First-principles data

Task: estimate the r2SCAN+rVV10 result for the CeO2 (110) (Fm-3m)/Ga2Se3 (010) (Cc) interface.
Answer: work of separation 1.30 J/m², shortest distance across 1.87 Å and interface dipole -2.24 eV

Task: estimate the HSE result for Cd2GeON2 (Cc, #9).
Answer: theoretical least direct gap 1.60 eV and theoretical band gap with spin-orbit coupling 1.44 eV

Task: estimate the r2SCAN+rVV10 result for R-3 Zn2SiO4(21-31) on F-43m CdSe(111)A.
Answer: work of separation 0.859 J/m², shortest distance across 2.21 Å and interface dipole 0.786 eV

Task: estimate the HSE06 with spin–orbit coupling result for the Al0.6875Ga0.3125As0.5Sb0.5/InP heterojunction, coherently strained to (001)-oriented InP.
Answer: electron barrier from the first layer into the second -0.750 eV, hole barrier from the first layer into the second 0.572 eV, theoretical first layer's gap 1.56 eV and theoretical second layer's gap 1.38 eV

Q: What does r2SCAN+rVV10 give for the Au (100) (Fm-3m)/Ba3In2O6 (001) (I4/mmm) interface?
A: The shortest distance across is 2.47 Å and the interface dipole is 2.22 eV.

Q: What does r2SCAN+rVV10 with HSE06 band edges give for F-43m ZnTe(110) on R-3c AlF3(11-20)?
A: The valence offset (film less substrate) is 7.16 eV and the conduction offset (film less substrate) is -1.55 eV.

Task: estimate the r2SCAN+rVV10 result for Fm-3m KI(110) on P21/c HfO2(10-1).
Answer: work of separation 0.632 J/m², shortest distance across 2.65 Å and interface dipole 0.00760 eV

Q: What does r2SCAN+rVV10 with HSE06 band edges give for Fm-3m YN(100) on Ia-3 Ho2O3(100) (remark: 4f levels left out)?
A: The valence offset (film less substrate) is 2.93 eV and the conduction offset (film less substrate) is -1.55 eV.

Task: estimate the r2SCAN+rVV10 result for the MoB2 (10-14) (R-3m)/ZnS (10-10) (P63mc) interface (remark: this method failed a lab check: work of separation).
Answer: work of separation 1.15 J/m²

Task: estimate the r2SCAN+rVV10 result for I41/a CaMoO4(001) on 4H SiC(11-20).
Answer: work of separation 2.26 J/m², shortest distance across 1.66 Å and interface dipole -0.902 eV

Q: What does r²SCAN give for LaRuSi (P4/nmm, #129) (partner: MgO(001))?
A: The work of adhesion to MgO(001) by r2SCAN is 0.28 J/m², the wetting ratio with MgO(001) by r2SCAN is 0.33 and the energy of the interface with MgO(001) by r2SCAN is 1.24 J/m².

Task: estimate the r2SCAN+rVV10 with HSE06 band edges result for a PtO2 (010) (Pnnm)/ZrO2 (111) (Fm-3m) heterostructure.
Answer: valence offset (film less substrate) 0.976 eV and conduction offset (film less substrate) -1.91 eV